TiV3Mn4 in No. 69 by MS-B86bl => magnetic moment 0.04 μB/atom
RuFe3Ga4 in No. 123 by DFT-r2SCAN (remark: doubtful: it relaxed to a cell whose proportions differ from the given one's by over 8%) => magnetic moment 0.82 μB/atom
TaCo6Cu in No. 123, under uniaxial strain of +3% in the [001] direction by DFT-PBEsol => magnetic moment 0.91 μB/atom
CrTi2NbN4 in No. 8, 120° magnetic spiral by BLYP => magnetic moment 0.00 μB/atom
HfFePd6 in P4/mmm, on the lattice of HfTiPd6 by DFT-HSE06 => magnetic moment 0.56 μB/atom
MnZn12 in Im-3 by optB88-vdW => magnetic moment 0.18 μB/atom
ZrMnPt2 in No. 119, 120° magnetic spiral by DFT-PBEsol => magnetic moment 0.00 μB/atom
Y2CoPdSi2 in Pmmn by DFT-PBE => magnetic moment 0.00 μB/atom